Calculated properties

GeC (germanium carbide) (space group P63/mmc, hexagonal), started as NiAs type; rev-vdW-DF2; formation energy: 1.32 eV/atom
rhombohedral molybdenum disulfide, at 1.5 GPa; PBE+D3(BJ); lowest optical phonon at the zone centre (negative if imaginary): 290.1 cm⁻¹; mean electronic relative permittivity: 13.62; vs experiment: MoS2 (2H, P63/mmc) at ambient pressure: electronic permittivity 15.2 (in the basal plane, 298 K, Lorentz oscillator reflectance fit)
WC-type NbN (space group P-6m2); MACE-MPA-0 (machine-learned potential); formation energy: -1.09 eV/atom; vs experiment: NbN (phase not stated): formation enthalpy -246.7 kJ/mol (298 K)
MgO (space group Fm-3m); MACE-MPA-0 (machine-learned potential); formation energy: -2.83 eV/atom; vs experiment: formation enthalpy -601.2 kJ/mol (periclase, 298 K)